## isolated V adatom on clean Ta-terminated θ-TaN(0001)
rev-vdW-DF2 results
distance to the nearest Ta atom (at the easiest hop's saddle): 2.55 Å
height above the clean surface's outermost atom (at the easiest hop's saddle): 2.02 Å
Bader charge (at the easiest hop's saddle): 0.15 e
magnitude of its Hirshfeld spin moment (at the easiest hop's saddle): 2.44 μB